formula, system, theory, remark, interfacial separation (outermost film cations to first electrode plane) [Å], rumpling of the electrode's first atomic plane [Å], "Bader charge summed over the near half of the electrode, per interface area [e/nm²]", ⟨q_Bader⟩ of the film's outermost O atoms [e], maximum O–cation rumpling at the film's termination (positive for O outward) [Å]
a shorted capacitor of polar (Pca21) Hf0.5Zr0.5O2 (001) between Ti-ended TiN(111) electrodes, "8 cation planes thick, ordered alloy, rock-salt TiN strained to fit the film, abrupt single-domain model, polarization counted from cubic fluorite, with Mo in place of the metal of the electrode's first plane at its top interface, polarized away from the top interface, at the interface that the polarization points away from", r2SCAN+rVV10, not checked against measurements; the film became distorted at an interface, 2.64, 0.21, 3.69, -1.27, 1.64